formula; symmetry; case; method; remark; result
rock-salt tin monotelluride (001); Fm-3m, #225; film thickness 12.6 Å; DFT-LDA; doubtful: it includes the strain energy of another functional's geometry; surface formation energy 0.27 J/m²
ordered AgTaS1.5Te1.5; Amm2, #38; As substitutional on S (3-fold site), dopant: As, 11.1%; DFT (PBE); -; average DOS within approximately ±0.4 eV of the Fermi level 0.232 states/eV per atom
Bi3 Sb1 Te6; Cm, #8; two-dimensional crystal, number of layers: 1; DFT-LDA; -; ionization potential (IP) 5.45 eV
Cu2 Ni1 (111); Fm-3m, #225; film thickness 15.9 Å; DFT-LDA; doubtful: it includes the strain energy of another functional's geometry; surface formation energy 1.32 J/m²
MnNi2Al; Fm-3m; (110) surface, 8.1 Å film; DFT (PBEsol); -; net magnetic moment μ 1.01 μB/atom
C40 chromium disilicide (0001); P6222, #180; film thickness 4.2 Å; CHGNet 0.3.0 (machine-learned potential); -; surface formation energy 0.62 J/m²
ordered Ta1.5Nb1.5PN2; P1, #1; -; DFT (PBE); -; formation energy per atom -0.80 eV atom⁻¹
Cs1 H6 K1 Rb1 Sc1; F-43m, #216; -; MACE-MPA-0 (machine-learned potential); -; cell volume per atom 19.9 Å3/atom
In1 O3 Sc1; R3c, #161; -; DFT (PBEsol); -; "second-order elastic constant C33 230.7 GPa; second-order elastic constant C44 71.37 GPa; Poisson's ratio from the Hill-averaged bulk and shear moduli 0.323; polycrystalline longitudinal sound velocity 6.891 km s⁻¹; transverse elastic wave velocity in the polycrystal 3.524 km s⁻¹; Debye temperature derived from elastic moduli 512.0 K"
C2 Sc3 Tl2 V3; P-4m2, #115; Au substitutional on Tl (next to 8 Sc and 4 V), dopant: Au, 25%; DFT-LDA; -; "average DOS within approximately ±0.4 eV of the Fermi level 0.769 states/eV per atom; spin polarization near the Fermi level 5.96 %; net spin magnetic moment per cell 4.845 Bohr magnetons; largest on-site spin moment 0.872 Bohr magnetons"
Cd1 O4 Sn1 Zn1; Imma, #74; neutral vacant O site (next to 2 Cd, 1 Sn and 1 Zn), periodic cell with 28 atoms; DFT (PBEsol); -; "average outward displacement of the defect's nearest neighbors 0.012 Å; greatest distance moved by any host atom 0.423 Å"
ordered Hf0.8Zr0.2C; C2/m, #12; -; PET-MAD-S 1.6 (machine-learned potential); -; formation energy per atom -1.11 eV atom⁻¹